Calculated properties

Q: What does a mean-field microkinetic model on optB88-vdW//rev-vdW-DF2 (worse than guessing on published processes) give for the thermal ALD cycle NiCl₂ → purge → SiH₃CH₃ → purge for NiSi on the Ni/Si-terminated (111) surface of NiSi (doses: 10 Pa for 2 s then 100 Pa for 10 s, with 5 s purges) (remark: this model missed its lab check; growth from the precursor alone may be false; saturation is unsure, as dense layers rebuild the surface; no growth of NiSi, with solid NiCl2 favoured; that may be false, as this functional puts deposition too far uphill; not yet steady)?
A: The net Ni growth per cycle at 100 °C is 0.035 atoms/nm² and the net Si growth per cycle at 100 °C is 0.00 atoms/nm².

Q: What does rev-vdW-DF2 give for CNH₂(ads) → CNH(ads) + H(ads) on Al-terminated Al₃Ti(110)?
A: The nitrogen-hydrogen distance in the activated complex (bond being broken) is 1.44 angstrom, the imaginary frequency of the transition state (magnitude, rigid slab) is 1443 cm⁻¹, the net atomic Bader charges summed over the adsorbate in the transition state is -2.29 e and the ΔZPE‡ (forward) is -0.23 eV.

Q: What does rev-vdW-DF2 on r²SCAN+rVV10 geometries give for the reaction Si-Si + HF → Si-F + H-Si of one molecule with one Si-Si bond in a-SiOₓ (x = 1.5, Si₄₄O₆₆ model) (at one 2.33 Å bond picked as typical, with the attacked Si bonded to 1 O and 3 Si, and the leaving Si to 3 O and 1 Si at angles of 105°, 110° and 115° to the bond) (remark: not checked against measurements; the glass is a bond-switching model)?
A: The initial-state energy (molecule next to the bond) referenced to the free gas and the bare glass is 0.08 eV.

Task: estimate the r²SCAN + Landauer transport result for the W-terminated WC-type WC(0001) / fcc Rh(111) junction (listed from the bottom up, matched at 13:16 surface cells, strained by up to 1.2%, each crystal's close-packed rows turned from the last one's by 14°) (remark: this method missed its lab check on sharp joins of pure metals; an idealized interface; it has moments that may be an artifact; a lower structure may exist).
Answer: specific resistance 5.42 fΩ m², mean probability of reflection for electrons arriving from the underlying WC 40.5 %, mean electron reflection probability for incidence from the upper Rh 94.4 % and ballistic Landauer conductance per unit area 0.1244 ×10¹⁵ S/m²